DFT results

Formula & Space group & System & Method & Remark & Result \\
\hline
3C-SiC & F-43m & Ir on C's site, charge +1, no free-carrier scattering & PBEsol (partly with r²SCAN force constants) + T-matrix and Boltzmann transport & the same calculation in r2SCAN missed its lab check on dopants that give free carriers; the defect's scattering is probably a little low; from a small supercell, whose images affect the defect strongly & κ$_{L}$ at 300 K with 1 × 10¹⁷ defects/cm³ 480 W/(m·K); lattice thermal conductivity κ$_{L}$ (300 K, 1e18 defects/cm³) 462 W/(m·K); lattice thermal conductivity κ$_{l}$ (300 K, 1e19 defects/cm³) 367 W/(m·K); κ$_{ph}$ (T = 300 K, N$_{def}$ = 1 × 10²⁰ cm⁻³) 157 W/(m·K) \\
AlN & - & Ir substituting for Al, 1E20 defects/cc, defect charge +2, free-carrier scattering off & PBEsol (partly with r²SCAN force constants) + T-matrix and Boltzmann transport & the same calculation in r2SCAN missed its lab check on dopants that give free carriers; the defect's scattering is probably a little low; from a small supercell, whose images affect the defect strongly & κ$_{L}$ (⊥ c, 300 K) 88.1 W/(m·K); lattice contribution to the thermal conductivity in the c direction at 300 K 91.8 W/(m·K) \\
InP & - & Ta substituting for In, neutral defect with 2 unpaired electrons, concentration 1 × 10²⁰ cm⁻³ & HSE06 (partly with r²SCAN force constants) + T-matrix and Boltzmann transport & the same calculation in r2SCAN missed its lab check; leaves out scattering by the defect's spin or reorientation; from a small supercell, whose images affect the defect strongly & κ$_{L}$ (300 K, boundary MFP 20 nm) 4.66 W/(m·K); κ$_{L}$ (300 K, boundary MFP 100 nm) 12.1 W/(m·K); κ$_{L}$ (300 K, boundary MFP 1000 nm) 27.9 W/(m·K) \\
diamond (C) & - & B substitutional, 1E20 defects/cc, defect charge -1, free-carrier scattering off & HSE06 (partly with r²SCAN force constants) + T-matrix and Boltzmann transport & the same calculation in r2SCAN missed its lab check on dopants that give free carriers & κ$_{lat}$ at 300 K with the defects modeled as pure mass disorder 2580 W/(m·K); LTC at 300 K with the defect modelled solely by changes in interatomic force constants 2250 W/(m·K) \\
monoclinic HfO2 & P21/c & Al on Hf's site, charge -1, no free-carrier scattering, 1e20 defects/cm³, averaged over directions & HSE06 (partly with r²SCAN force constants) + T-matrix and Boltzmann transport & the same calculation in r2SCAN missed its lab check on dopants that give free carriers; the host's anharmonic force constants fit less well than usual & κ$_{lat}$ at 300 K with the defects modeled as pure mass disorder 12.2 W/(m·K) \\
alpha-Al$_{2}$O$_{3}$ & R$\bar{3}$c & Mn substituting for Al, 1 × 10^20 defects per cm^3, each with charge +1 and 3 unpaired electrons, no scattering by free carriers, mean over crystal directions & PBEsol (partly with r²SCAN force constants) + T-matrix and Boltzmann transport & the same calculation in r2SCAN missed its lab check on dopants that give free carriers; the defect's scattering is probably a little low; leaves out scattering by the defect's spin or reorientation & κ$_{L}$ (300 K, boundary MFP 20 nm) 11.8 W/(m·K); κ$_{L}$ (300 K, boundary MFP 100 nm) 19.4 W/(m·K); κ$_{L}$ (300 K, boundary MFP 1000 nm) 28.4 W/(m·K) \\
AlSb & F-43m & Sn on Al's site, charge +1, no free-carrier scattering, 1e20 defects/cm³ & r²SCAN + T-matrix and Boltzmann transport & this method missed its lab check on dopants that give free carriers & κ$_{lat}$ at 300 K with the defects modeled as pure mass disorder 34.6 W/(m·K) \\
zinc-blende GeSi & F$\bar{4}$3m & Ga substituting for Ge, ordered structure, -1 charge state, defect concentration 1×10²⁰ cm⁻³, electron-phonon scattering neglected & r²SCAN + T-matrix and Boltzmann transport & this method missed its lab check on dopants that give free carriers; the real, disordered material conducts heat much less well & κ$_{lat}$ at 300 K with the defects modeled as pure mass disorder 127 W/(m·K); LTC at 300 K with the defect modelled solely by changes in interatomic force constants 113 W/(m·K) \\
monoclinic Ga$_{2}$O$_{3}$ & - & vacant O lattice site, O site (CN = 3, incl. 2 Ga_oct), charge 0, direction-averaged & HSE06 (partly with r²SCAN force constants) + T-matrix and Boltzmann transport & the same calculation in r2SCAN missed its lab check; a lower structure may have been missed; this charge state may not be the stable one & κ$_{L}$ at 300 K with 1 × 10¹⁷ defects/cm³ 16.2 W/(m·K); lattice thermal conductivity κ$_{L}$ (300 K, 1e18 defects/cm³) 16.2 W/(m·K); lattice thermal conductivity κ$_{l}$ (300 K, 1e19 defects/cm³) 15.7 W/(m·K); κ$_{ph}$ (T = 300 K, N$_{def}$ = 1 × 10²⁰ cm⁻³) 13.5 W/(m·K); phonon heat conductivity for 1 × 10²¹ defects per cubic centimeter at 300 K 7.97 W/(m·K) \\
MgO & - & Pt substituting for Mg, charge state 0, 2 unpaired spins & HSE06 (partly with r²SCAN force constants) + T-matrix and Boltzmann transport & the same calculation in r2SCAN missed its lab check; leaves out scattering by the defect's spin or reorientation & κ$_{L}$ at 300 K with 1 × 10¹⁷ defects/cm³ 54.8 W/(m·K); lattice thermal conductivity κ$_{L}$ (300 K, 1e18 defects/cm³) 54.3 W/(m·K); lattice thermal conductivity κ$_{l}$ (300 K, 1e19 defects/cm³) 51.1 W/(m·K); κ$_{ph}$ (T = 300 K, N$_{def}$ = 1 × 10²⁰ cm⁻³) 38.1 W/(m·K); phonon heat conductivity for 1 × 10²¹ defects per cubic centimeter at 300 K 15.4 W/(m·K) \\
ZnInGaO4 & R3m & Ti on Ga's site, ordered model, charge +1, no free-carrier scattering, averaged over directions & r²SCAN + T-matrix and Boltzmann transport & this method missed its lab check on dopants that give free carriers; the defect's scattering is probably a little low; the real, disordered material conducts heat much less well & κ$_{L}$ at 300 K with 1 × 10¹⁷ defects/cm³ 24.8 W/(m·K); lattice thermal conductivity κ$_{L}$ (300 K, 1e18 defects/cm³) 24.8 W/(m·K); lattice thermal conductivity κ$_{l}$ (300 K, 1e19 defects/cm³) 24.7 W/(m·K); κ$_{ph}$ (T = 300 K, N$_{def}$ = 1 × 10²⁰ cm⁻³) 24.1 W/(m·K); phonon heat conductivity for 1 × 10²¹ defects per cubic centimeter at 300 K 20.1 W/(m·K) \\
BN & F$\bar{4}$3m & Ni at an interstitial site, charge q = 0, n$_{def}$ = 1×10²⁰ cm⁻³ & r²SCAN + T-matrix and Boltzmann transport & this method missed its lab check; rough, as a distortion around the defect is nearly unstable & κ$_{L}$ (300 K, boundary MFP 20 nm) 49.3 W/(m·K); κ$_{L}$ (300 K, boundary MFP 100 nm) 102 W/(m·K); κ$_{L}$ (300 K, boundary MFP 1000 nm) 145 W/(m·K) \\
cubic BAs & F-43m & Hf on B's site, charge +1, Hf relaxed off the site, no free-carrier scattering, 1e20 defects/cm³ & HSE06 (partly with r²SCAN force constants) + T-matrix and Boltzmann transport & the same calculation in r2SCAN missed its lab check on dopants that give free carriers; from a small supercell, whose images affect the defect strongly & κ$_{L}$ (300 K, boundary MFP 20 nm) 15.2 W/(m·K); κ$_{L}$ (300 K, boundary MFP 100 nm) 30.3 W/(m·K); κ$_{L}$ (300 K, boundary MFP 1000 nm) 45.2 W/(m·K) \\
GaN & - & Br substituting for N, charge state +2, free-carrier scattering neglected, defect concentration 1 × 10²⁰ cm⁻³, directionally averaged & HSE06 (partly with r²SCAN force constants) + T-matrix and Boltzmann transport & the same calculation in r2SCAN missed its lab check on dopants that give free carriers; the defect's scattering is probably a little low & LTC at 300 K with the defect modelled solely by changes in interatomic force constants 126 W/(m·K) \\
Si & - & Li substitutional, charge state -1, 2 unpaired electrons, free-carrier scattering neglected & HSE06 (partly with r²SCAN force constants) + T-matrix and Boltzmann transport & the same calculation in r2SCAN missed its lab check on dopants that give free carriers; leaves out scattering by the defect's spin or reorientation; rough, as its electronic state depends on the k-points; rough, as an atom is too loosely held to be harmonic & κ$_{L}$ at 300 K with 1 × 10¹⁷ defects/cm³ 171 W/(m·K); lattice thermal conductivity κ$_{L}$ (300 K, 1e18 defects/cm³) 156 W/(m·K); lattice thermal conductivity κ$_{l}$ (300 K, 1e19 defects/cm³) 107 W/(m·K); κ$_{ph}$ (T = 300 K, N$_{def}$ = 1 × 10²⁰ cm⁻³) 40.2 W/(m·K) \\
β-Si$_{3}$N$_{4}$ & P6$_{3}$/m & vacant Si lattice site, charge state -4, free-carrier scattering neglected, defect concentration 1 × 10²⁰ cm⁻³, directionally averaged & HSE06 (partly with r²SCAN force constants) + T-matrix and Boltzmann transport & the same calculation in r2SCAN missed its lab check on dopants that give free carriers; the defect's scattering is probably a little low; this method makes the pure crystal's conductivity far too high; a lower structure may have been missed; this charge state may not be the stable one & κ$_{L}$ (300 K, boundary MFP 20 nm) 15.3 W/(m·K); κ$_{L}$ (300 K, boundary MFP 100 nm) 27.7 W/(m·K); κ$_{L}$ (300 K, boundary MFP 1000 nm) 50.1 W/(m·K) \\